cyclo[CH₂CH₂CH₂CH₂CH₂]* → cyclo[CH₂CH₂CH₂CH₂CH]* + H* on Ru(101̄5) was studied in r2SCAN+rVV10//rev-vdW-DF2 (remark: the same calculation in rev-vdW-DF2 missed its lab check), where its energy barrier for the surface reaction from the adsorbed initial state equals 0.18 eV and its ETS relative to the gas-phase reactant equals -0.86 eV.